DFT results

ordered Mg0.5Zn0.5O (space group P3m1), (11-20) slab, 4.9 Å film by DFT-PBEsol => electron affinity (EA) 3.49 eV
ordered In0.5Al0.5N (space group Pna21), (010) slab, 6.6 Å film by PBE+D3 => electron affinity (EA) 4.20 eV
Ge, (111) slab, 16.6 Å film, hydrogen-capped by DFT-PBEsol => electron affinity (EA) 4.27 eV
GaYO3 (space group C2/m), (001) slab, 18.1 Å film by DFT-PBEsol => electron affinity (EA) 5.02 eV
NaNCO (space group R3m), (11-20) slab, 5.2 Å film by DFT-r2SCAN => electron affinity (EA) 1.18 eV
Ga2InAs3 (space group Imm2), (100) slab, 6.1 Å film by DFT-PBEsol => electron affinity (EA) 4.73 eV
ordered Mg0.5Cd0.5Te (space group R3m), (11-20) slab, 9.3 Å film by DFT-PBE => electron affinity (EA) 3.72 eV
MnCd2S3 (space group Imm2), (010) slab, 12.1 Å film by DFT-PBE => electron affinity (EA) 4.35 eV